Calculated properties

amorphous Al2O3 with 7.2 OH per nm², trimethylgallium adsorbed, 1.11 nm² cell by r2SCAN+rVV10 (remark: not checked against measurements; includes a surface proton's move; one patch of a glass that a learned potential made; the slab has a lower form) → molecular ΔE_ads (negative for binding) -1.35 eV
NH2/NH-terminated amorphous Si3N4 (4.3 NH2/nm², 4.3 NH/nm²), tetrakis(ethylmethylamido)hafnium adsorbed on a full inhibitor layer of acetic acid (bound by AcOH + NH2* → C2H3O2* + NH3; 4.3 per nm²), less one molecule per cell,, 1.16 nm² cell by r2SCAN+rVV10 (remark: not checked against measurements; crowded by its periodic images; one patch of a glass that a learned potential made; the slab has a lower form) → molecular ΔE_ads (negative for binding) -1.21 eV
bare Ru(0001) slab, HfCl4 adsorbed on a full inhibitor layer of C6H6 (bound by C6H6 → C6H6*; 2.5 per nm²), less one molecule per cell,, 1.57 nm² cell by r2SCAN+rVV10 (remark: not checked against measurements; the inhibitors move aside, over an unknown barrier) → molecular ΔE_ads (negative for binding) -2.80 eV
bare W(110), tetraisopropoxohafnium adsorbed on a full inhibitor layer of butanethiol (bound by BuSH → C4H9* + S* + ½ H2; 2.7 per nm²), 1.48 nm² cell by rev-vdW-DF2//r2SCAN+rVV10 (remark: not checked against measurements; its electronic state is in doubt) → molecular ΔE_ads (negative for binding) -0.91 eV
amorphous SiO2 surface with an OH density of 4.1 nm⁻², (2,4-dimethylpentadienyl)(ethylcyclopentadienyl)ruthenium adsorbed, 1.45 nm² cell by HSE06-D3(BJ)//r2SCAN+rVV10 (remark: not checked against measurements; one patch of a glass that a learned potential made; the slab has a lower form) → molecular ΔE_ads (negative for binding) -1.34 eV
amorphous HfO2 surface with an OH density of 6.7 nm⁻², tricarbonyl(1,3-cyclohexadiene)ruthenium adsorbed, 1.19 nm² cell by rev-vdW-DF2//r2SCAN+rVV10 (remark: not checked against measurements; one patch of a glass that a learned potential made) → molecular ΔE_ads (negative for binding) -0.84 eV
hydroxylated m-ZrO2(-111) with 4.5 bridging OH/nm², tricarbonyl(trimethylenemethane)ruthenium adsorbed on a full inhibitor layer of acetylacetone (enol) (bound by Hacac + OH* → C5H7O2* + H2O; 3.0 per nm²), less one molecule per cell,, 1.33 nm² cell by HSE06-D3(BJ)//r2SCAN+rVV10 (remark: not checked against measurements; the reference layer relaxed to a lower form) → molecular ΔE_ads (negative for binding) -0.67 eV
bare TiN(100), MoCl5 adsorbed on a full inhibitor layer of pyridine (bound by pyridine → C5H4N* + ½ H2; 4.5 per nm²), less one molecule per cell,, 1.78 nm² cell by r2SCAN+rVV10 (remark: not checked against measurements) → molecular ΔE_ads (negative for binding) -3.55 eV
bare Mo(110) slab, tetrakis(tert-butoxo)hafnium adsorbed, 1.54 nm² cell by RPBE//r2SCAN+rVV10 (remark: not checked against measurements) → molecular ΔE_ads (negative for binding) 1.74 eV
Cu2O(100) surface bearing 5.6 bridging OH groups per nm², representing the native oxide of copper, tetrakis(dimethylamido)hafnium adsorbed on a full inhibitor layer of acetic acid (bound by AcOH + OH* → C2H3O2* + H2O; 5.6 per nm²), 1.43 nm² cell by rev-vdW-DF2//r2SCAN+rVV10 (remark: not checked against measurements) → molecular ΔE_ads (negative for binding) -0.24 eV